formula	case	theory	remark	reaction energy including product desorption [eV]
clean Si(001)-(2×1) apart from the reaction site	reaction Cl* + H* → HCl(g) (recombinative desorption) at the two atoms of one dimer (Si-Cl and Ge-H), 2.36 nm² surface cell	RPBE//r2SCAN+rVV10	not checked against measurements	1.82